Simulation summary

r2SCAN ΔSCF on r2SCAN+rVV10 geometries gives an N atom (in C9H24HfN3; bonded to 2 C and Hf; one of 2 alike) of the adsorbed product of the step O-H* + Hf(NEtMe)4 → O-Hf(NEtMe)3* + HNEtMe on HfO₂(001) (monoclinic, hydroxylated, bridging OH at 7.6 nm⁻²) (coverage 0.95 per nm²) (remark: its lab check passed, but had no case like this; the product may have lower forms) a core-level N 1s binding energy (from the vacuum level of the adsorbate-free surface, calibrated to one measured line) of 402.31 eV. rev-vdW-DF2 on r2SCAN+rVV10 geometries gives one Y atom on a free-standing octahedral (1T) PtS₂ monolayer missing one S atom from its upper face (remark: not checked against measurements) a barrier to pass through the sheet from its deepest site of 2.03 eV. r2SCAN gives vacancy-mediated Cu diffusion in cubic titanium carbide (TiC) (No. 225) (on Ti's site, paired with a vacancy of Ti) (remark: not checked against measurements) a solute-vacancy binding energy (positive if they attract) of 2.07 eV. r2SCAN+rVV10//rev-vdW-DF2 predicts that CH₃NC(CH₃)NCH* dissociation to CH₃NC(CH₃)NC* + H* on the RhAl(110) surface exposing both Al and Rh (remark: the same calculation in rev-vdW-DF2 missed its lab check) has an activation barrier from the adsorbed reactant of 1.03 eV. PBE0-D3(BJ) on r2SCAN+rVV10 geometries predicts that the reaction Ti-O + H2O → Ti-OH + H-O of one molecule with one Ti-O bond in TiO₂ in the amorphous state (at one 1.77 Å bond picked as typical, with the attacked Ti bonded to 6 O, and the leaving O to 2 Ti at an angle of 155° to the bond) (remark: barely checked against measurements; a learned potential made the glass; other bonds change too; probably about 0.2 eV too low, to judge by coupled cluster on molecules; the search is unsure in glasses with a metal; the attacked bond doesn't fully break) has a transition-state energy (relative to the free gas and the empty glass) of 1.05 eV. r2SCAN+rVV10//rev-vdW-DF2 predicts that Si-terminated TiSi(210) (lattice constants b < c < a) with adsorbed CH₂N (remark: the same calculation in rev-vdW-DF2 missed its lab check) has a formation energy (against CH4(g), NH3(g) and H2(g)) of 0.87 eV. r2SCAN-D4//ωB97X-D3(BJ) gives the gas-phase dissociative electron attachment e⁻ + GeH(OH) → Ge(OH)⁻ + H (remark: not checked against measurements) a thermochemical threshold energy at 0 K of 2.05 eV. r2SCAN+rVV10 predicts that the etch step (*O)3SiBr + HF(g) + H2O(g) → (*O)2SiBrF + *OH + H2O(g) (HF breaking the Si-O back bond, with H2O as the proton's relay) on hydroxylated α-cristobalite SiO₂(101) (4.9 OH/nm², single silanols) (1.63 nm² cell) has a zero-point correction to the activation barrier (from the adsorbed state) of -0.02 eV, a zero-point correction to the transition-state energy (relative to the separated reactants) of 0.16 eV, a zero-point correction to the co-adsorption energy of both molecules before reaction of 0.18 eV and a zero-point correction to the reaction energy (from the separated reactants to the separated products) of 0.11 eV. r2SCAN predicts that an O vacancy near the interface of Al2O3 on As-terminated In0.5Ga0.5As(001) (5.2 Å into the amorphous Al2O3 from interface 1, the upper As-terminated (001) face of In0.5Ga0.5As against Al2O3, total charge +1, reaction: H in the O vacancy → the vacancy + H on a nearby anion) (remark: one path at one site in one model; not checked against measurements) has a forward barrier of 3.21 eV. BEEF-vdW on rev-vdW-DF2 geometries gives an ordered monolayer of the phosphonic acid C4H11O3P (R-PO(OH)2 → RPO3* + H2, R = butyl) on clean copper (100) surface (5.26 molecules per nm², 2 per cell) (remark: this kind of calculation missed its lab check; such changes were mostly too negative) a change in work function on coating of 0.62 eV. RPBE//rev-vdW-DF2 predicts that the reaction acac* → CH3CCHC(CH3)O* + O* on Mo(110) (acac: acetylacetonate) has an activation barrier from the adsorbed reactant of 0.46 eV. r2SCAN-D4//ωB97X-D3(BJ) predicts that the gas-phase dissociative ionization e⁻ + ZnMeF → ZnMe⁺ + F + 2 e⁻ (remark: not checked against measurements) has a thermochemical threshold energy at 0 K of 12.93 eV. r2SCAN predicts that an interstitial N₂ in amorphous InGaZnO_x (In:Ga:Zn = 3:1:1) (at a site beside a void where it rests at charge 0 as an N2 molecule, with N bonded to In at 2.62 Å, and N bonded to no metal, Fermi level at the conduction band minimum, against N2 gas) (remark: a learned potential made the glass; not checked against measurements; without dispersion; one site in one model) has a formation energy (charge 0) of 1.02 eV. r2SCAN predicts that an O atom (bonded to 2 Ga and 1 Zn; 3.14 Å from the defect) at an O vacancy holding two H (charge +2; as one H on metal and a hydroxyl; the missing O was bonded to 1 In and 3 Zn; nearest metals Zn at 1.9 Å, Zn at 2.0 Å, Zn at 2.4 Å, In at 2.6 Å and Ga at 3.1 Å) in amorphous In-Ga-Zn oxide (In:Ga:Zn = 1:1:4) (remark: not checked against measurements; a learned potential made the glass; without the cell's charged background, about 0.2 eV higher per unit of positive charge; with the core hole its sign may differ) has an initial-state O 1s binding-energy shift (relative to its element's mean in the defect-free film) of 0.11 eV and an initial-state O 1s binding-energy shift (relative to the same atom without the defect) of -0.05 eV. PBEsol gives Mo_3/RuO₂(110) (clean surface) (remark: the slab's magnetism may be an artefact; the same calculation in r2SCAN+rVV10 missed its lab check; reactions weren't searched for, so a lower one may exist) an energy of a form that breaks surface bonds, relative to the lowest intact form of -3.84 eV. HSE06 predicts that a substitutional Ni atom (Ni_Ge) in diamond-cubic germanium (remark: an unsure finite-size correction; spin-orbit coupling matters here, and is left out; less sure for a partly filled d or f shell; a charge may not be stable; this method missed its lab check) has a transition level above valence band (-1/-2) of 0.71 eV and a transition level below conduction band (-1/-2) of 0.05 eV. Measurements on Ge (Fd-3m) find a defect level above the valence band of 0.22 eV (for Ni, double acceptor, first ionisation level) and a defect level below the conduction band of 0.299 eV (for Ni, substitutional double acceptor, -/2-, n-type, Arrhenius activation energy, DLTS).